DFT results

Formula & Space group & Theory & Result \\
\hline
La5YN6 & No. 12 & r2SCAN & principal component of the electric field gradient at the yttrium site 0.67 ×10²¹ V/m²; asymmetry parameter η of the Y EFG tensor 0.73 \\
C4H14Cl4N2Pd & No. 14 & r2SCAN+rVV10 & principal component of the electric field gradient at the nitrogen site 1.43 ×10²¹ V/m²; asymmetry parameter η of the N EFG tensor 0.33; absolute value of eQV_zz/h at the nitrogen nucleus 0.707 MHz; highest N NQR frequency 0.589 MHz \\
Cs2CuBr2Cl2 & No. 64 & r2SCAN+U+rVV10 & principal component of the electric field gradient at the chlorine site 14.7 ×10²¹ V/m²; asymmetry parameter η of the Cl EFG tensor 0.23; absolute value of eQV_zz/h at the chlorine nucleus 29.1 MHz; highest Cl NQR frequency 14.7 MHz \\
GeTaS3 & Pnma & r2SCAN+rVV10 & principal component of the electric field gradient at the germanium site -7.31 ×10²¹ V/m²; asymmetry parameter η of the Ge EFG tensor 0.65; absolute value of eQV_zz/h at the germanium nucleus 34.7 MHz; highest Ge NQR frequency 5.57 MHz; principal component of the electric field gradient at the tantalum site -10.6 ×10²¹ V/m²; asymmetry parameter η of the Ta EFG tensor 0.82 \\
AsSeCl & P21/c & r2SCAN+rVV10 & principal component of the electric field gradient at the chlorine site 20.5 ×10²¹ V/m²; asymmetry parameter η of the Cl EFG tensor 0.12; absolute value of eQV_zz/h at the chlorine nucleus 40.4 MHz; highest Cl NQR frequency 20.3 MHz \\
Ni2PdZn8 & No. 65 & r2SCAN & principal component of the electric field gradient at the nickel site -0.79 ×10²¹ V/m²; asymmetry parameter η of the Ni EFG tensor 0.08; absolute value of eQV_zz/h at the nickel nucleus 3.10 MHz; highest Ni NQR frequency 1.55 MHz; principal component of the electric field gradient at the palladium site -4.68 ×10²¹ V/m²; asymmetry parameter η of the Pd EFG tensor 0.32 \\
Cm2AsSe & No. 166 & r2SCAN+rVV10 & principal component of the electric field gradient at the arsenic site 0.93 ×10²¹ V/m²; asymmetry parameter η of the As EFG tensor 0.08; absolute value of eQV_zz/h at the arsenic nucleus 6.96 MHz; highest As NQR frequency 3.48 MHz; principal component of the electric field gradient at the selenium site -1.26 ×10²¹ V/m²; asymmetry parameter η of the Se EFG tensor 0.36 \\
Sr2MgZn5 & Cmcm & r2SCAN & principal component of the electric field gradient at the magnesium site 1.66 ×10²¹ V/m²; asymmetry parameter η of the Mg EFG tensor 0.53; absolute value of eQV_zz/h at the magnesium nucleus 7.99 MHz; highest Mg NQR frequency 2.28 MHz \\
RbLaMgCl6 & No. 163 & r2SCAN+rVV10 & principal component of the electric field gradient at the chlorine site -3.52 ×10²¹ V/m²; asymmetry parameter η of the Cl EFG tensor 0.87; absolute value of eQV_zz/h at the chlorine nucleus 6.96 MHz; highest Cl NQR frequency 3.89 MHz \\
YNi2B & No. 180 & r2SCAN & principal component of the electric field gradient at the boron site 0.75 ×10²¹ V/m²; asymmetry parameter η of the B EFG tensor 0.68; absolute value of eQV_zz/h at the boron nucleus 0.733 MHz; highest B NQR frequency 0.394 MHz \\
LaCo2Cu & No. 59 & r2SCAN & principal component of the electric field gradient at the lanthanum site -11.6 ×10²¹ V/m²; asymmetry parameter η of the La EFG tensor 0.34; absolute value of eQV_zz/h at the lanthanum nucleus 57.9 MHz; highest La NQR frequency 12.3 MHz; principal component of the electric field gradient at the cobalt site 6.04 ×10²¹ V/m²; asymmetry parameter η of the Co EFG tensor 0.21 \\
Hf2TiCu4Si4 & No. 71 & r2SCAN & principal component of the electric field gradient at the hafnium site 6.88 ×10²¹ V/m²; asymmetry parameter η of the Hf EFG tensor 0.68; absolute value of eQV_zz/h at the hafnium nucleus 561 MHz; highest Hf NQR frequency 114 MHz; principal component of the electric field gradient at the titanium site -1.56 ×10²¹ V/m²; asymmetry parameter η of the Ti EFG tensor 0.97 \\
Bi25TiO39 & No. 1 & r2SCAN+U & principal component of the electric field gradient at the titanium site -1.23 ×10²¹ V/m²; asymmetry parameter η of the Ti EFG tensor 0.63; absolute value of eQV_zz/h at the titanium nucleus 7.37 MHz; highest Ti NQR frequency 1.51 MHz \\
C13H18ClNO & No. 2 & r2SCAN+rVV10 & principal component of the electric field gradient at the oxygen site -14.3 ×10²¹ V/m²; asymmetry parameter η of the O EFG tensor 0.19; absolute value of eQV_zz/h at the oxygen nucleus 8.87 MHz; highest O NQR frequency 2.64 MHz; principal component of the electric field gradient at the nitrogen site -13.4 ×10²¹ V/m²; asymmetry parameter η of the N EFG tensor 0.68 \\
LiSr2CeSe4 & P2/m & r2SCAN+rVV10 & principal component of the electric field gradient at the lithium site 0.02 ×10²¹ V/m²; asymmetry parameter η of the Li EFG tensor 0.57; absolute value of eQV_zz/h at the lithium nucleus 0.019 MHz; highest Li NQR frequency 0.010 MHz \\
CaMgAu4 & No. 191 & r2SCAN & principal component of the electric field gradient at the calcium site -0.53 ×10²¹ V/m²; asymmetry parameter η of the Ca EFG tensor 0.00; absolute value of eQV_zz/h at the calcium nucleus 0.522 MHz; highest Ca NQR frequency 0.112 MHz \\